- amorphous HfO2 with a surface OH concentration of 6.7 × 10¹⁴ cm⁻², etch step *Hf + *OH + HF(g) + HF(g) → *Hf-F + HF(g) + H2O(g) (HF turning OH into H2O, with a second HF as the proton's relay), surface unit cell of 1.19 nm²: rev-vdW-DF2//r²SCAN+rVV10 (remark: not checked against measurements; a better way to the gas may need less; one patch of a glass that a learned potential made) desorption energy of both gaseous products 1.80 eV